DFT results

According to r2SCAN meta-GGA, S_Se (site 1 of 4) in trigonal ordered Mg0.25Cd0.75Se0.5Te0.5 in P3m1 (1-in-12 replacement) has a substitution energy of -0.02 eV.
At the BEEF-vdW level, C_P (site 1 of 2) in trigonal In2NP in P3m1 (1-in-8 replacement) (remark: doubtful) shows a substitution energy of 2.35 eV.
According to WC, Cl_C in diamond (carbon) (1-in-54 replacement) (remark: doubtful: it includes the strain energy of another functional's geometry) has a substitution energy of 14.59 eV.
According to SCAN, Mg_Bi in cubic BiTi3 in Pm-3n (1-in-8 replacement) (remark: doubtful: it includes the strain energy of another functional's geometry) has a substitution energy of 1.74 eV.
At the GGA-PBEsol level, In substituting for Tl (site 1 of 2) in FrTl3I4 in Cmmm (1 in 12) shows a substitution energy of 0.42 eV.
At the r2SCAN+rVV10 level, Ni substituting for Zn in LaZnC in C2/m (1 in 8) shows a substitution energy of 0.40 eV.
According to GGA-PBEsol, Bi substituting for As in AgAsS in Pnma (1 in 8) has a substitution energy of 0.12 eV.
At the r2SCAN meta-GGA level, Mn_Al (next to 1 C and 3 N) in rhombohedral Al6C3N2 in R-3m (1-in-24 replacement) shows a substitution energy of 2.04 eV.
At the r2SCAN meta-GGA level, Sn_Ge (site 1 of 2) in tetragonal BiGe5La8 in I-4 (1-in-10 replacement) shows a substitution energy of 0.22 eV.
According to SevenNet-l3i5 (machine-learned potential), F_O (site 2 of 4) in monoclinic CaGe2O7Ti in C2 (1-in-21 replacement) has a substitution energy of -0.22 eV.
At the HSE06 hybrid DFT level, Ta_Co in L12-ordered CoPt3 (1-in-8 replacement) (remark: doubtful) shows a substitution energy of -2.51 eV.
At the HSE06 hybrid DFT level, Cu_Pd in orthorhombic Mg5PdZn2 in Fmmm (1-in-4 replacement) shows a substitution energy of 1.66 eV.